First-principles data

According to DFT-HSE06, lanthanum incorporated on the hafnium sublattice paired with lanthanum incorporated on the hafnium sublattice in o-HfO₂ (Pca2₁, orthorhombic) (charge -1, spin 1/2, about C1 symmetry, nucleus: Hf with 7 O at 1.99 to 2.23 Å, 2.2 Å from the atom with the most spin) (remark: this charge is never the stable one; the defect's images may have set the spin's place; the electron may be partly the host's own; the isotropic part lacks core polarization) has a principal ¹⁷⁷Hf hyperfine value (smallest in size) of -22.7 MHz, a principal ¹⁷⁷Hf hyperfine value (middle in size) of -23.9 MHz and a principal ¹⁷⁷Hf hyperfine value (largest in size) of -25.7 MHz.